Calculated properties

Calculations on the (110) surface of RuNi2Cu (P4/mmm) (5.4 Å film) with BEEF-vdW yield a mean density of states in a window of roughly ±0.2 eV centred on EF of 1.340 states/eV per atom.

Calculations on a (112̄0)-oriented MnPtGe surface (P6̄m2) (6.4-Å-thick slab) with DFT-HSE06 yield a mean density of states in a window of roughly ±0.2 eV centred on EF of 0.336 states/eV per atom, a DOS spin polarization near EF of 14.96 % and a maximum local spin moment of 4.346 Bohr magnetons.

With DFT-PBEsol, we obtain for a (001) slab of AuIn (around 13 angstroms thick, outermost indium swapped out for palladium) (remark: doubtful) a mean density of states in a window of roughly ±0.2 eV centred on EF of 0.296 states/eV per atom.

With DFT-PBEsol, we obtain for a (110)-oriented Ti₄Pt₅Zn surface (P4/mmm) (7.9-Å-thick slab) a mean density of states in a window of roughly ±0.2 eV centred on EF of 1.149 states/eV per atom.

Calculations on a 2D slab of Hf₂TaS₃Se₃ (R3) (1-layer) with HSEsol+SOC yield a mean density of states in a window of roughly ±0.2 eV centred on EF of 0.345 states/eV per atom.

Calculations on the (11-20) surface of Ru (R-3m) (5.4 Å film) with r2SCAN+SOC yield a mean density of states in a window of roughly ±0.2 eV centred on EF of 1.142 states/eV per atom.

With optB86b-vdW, we obtain for a (010)-oriented MoPd₅ surface (Cmmm) (17.4-Å-thick slab) a mean density of states in a window of roughly ±0.2 eV centred on EF of 0.959 states/eV per atom.

With DFT-PBEsol, we obtain for a (110)-oriented Zr₂MnCu surface (P4/mmm) (6.8-Å-thick slab) a mean density of states in a window of roughly ±0.2 eV centred on EF of 0.978 states/eV per atom.

With mBEEF, we obtain for a (001)-oriented CoNi₄ surface (I4/m) (5.2-Å-thick slab) a mean density of states in a window of roughly ±0.2 eV centred on EF of 1.005 states/eV per atom, a DOS spin polarization near EF of -70.14 % and a maximum local spin moment of 2.028 Bohr magnetons.

With DFT (LDA), we obtain for the (0001) surface of Ru2Rh (P-3m1) (12.8 Å film) a mean density of states in a window of roughly ±0.2 eV centred on EF of 1.274 states/eV per atom.

Calculations on a (100)-oriented SrPtGa₃ surface (I4mm) (10.9-Å-thick slab) with r2SCAN+SOC (remark: doubtful) yield a mean density of states in a window of roughly ±0.2 eV centred on EF of 0.474 states/eV per atom.

Calculations on ordered Hf₀.₂₅Zr₀.₇₅N (P4/mmm) with DFT-r2SCAN yield a mean density of states in a window of roughly ±0.2 eV centred on EF of 0.306 states/eV per atom.

Calculations on a (001) slab of CaPd₂Sn (≈11-Å-thick layer with the outermost Ca substituted by Cd, indices in the ordered crystal's lattice basis) with HSE12 yield a mean density of states in a window of roughly ±0.2 eV centred on EF of 0.348 states/eV per atom.

Calculations on a (110)-oriented LaYGa₂ surface (P4/mmm) (15.3-Å-thick slab) with DFT-r2SCAN yield a mean density of states in a window of roughly ±0.2 eV centred on EF of 0.523 states/eV per atom.

With HISS, we obtain for the (110) surface of MgScZr2 (Pmm2) (5.1 Å film) a mean density of states in a window of roughly ±0.2 eV centred on EF of 0.787 states/eV per atom.

With DFT-r2SCAN, we obtain for a (111) slab of Cu₂P (around 12 angstroms thick, outermost copper swapped out for palladium) a mean density of states in a window of roughly ±0.2 eV centred on EF of 0.501 states/eV per atom.

With DFT-PBEsol, we obtain for a (100)-oriented HfCo₂Al₅ surface (I4/mmm) (3.9-Å-thick slab) a mean density of states in a window of roughly ±0.2 eV centred on EF of 1.163 states/eV per atom.

Calculations on the (10-10) surface of ZrPdAg (P63/mmc) (12.3 Å film) with DFT-PBEsol yield a mean density of states in a window of roughly ±0.2 eV centred on EF of 0.771 states/eV per atom.

Calculations on a (0001)-oriented MgCu₂Zn₄ surface (R3̄m) (12.4-Å-thick slab) with DFT-r2SCAN yield a mean density of states in a window of roughly ±0.2 eV centred on EF of 0.291 states/eV per atom.

Calculations on a (0001)-oriented Mg₃YCu₃ surface (P6₃/m) (6.5-Å-thick slab) with DFT-PBEsol (remark: doubtful) yield a mean density of states in a window of roughly ±0.2 eV centred on EF of 0.475 states/eV per atom.

Calculations on the (001) surface of Sr4Ag (I4/m) (4.0 Å film) with rev-vdW-DF2 (remark: doubtful) yield a mean density of states in a window of roughly ±0.2 eV centred on EF of 0.681 states/eV per atom.

With r2SCAN+D3(BJ), we obtain for a (100)-oriented ScAl₂Si surface (I4̄m2) (9.7-Å-thick slab) a mean density of states in a window of roughly ±0.2 eV centred on EF of 0.452 states/eV per atom.

With HISS, we obtain for a (110)-oriented Mo₅Ag surface (C2/m) (7.7-Å-thick slab) a mean density of states in a window of roughly ±0.2 eV centred on EF of 0.606 states/eV per atom.

With r2SCAN+SOC, we obtain for a (001)-oriented HfGe surface (Fm3̄m) (5.4-Å-thick slab) a mean density of states in a window of roughly ±0.2 eV centred on EF of 0.332 states/eV per atom.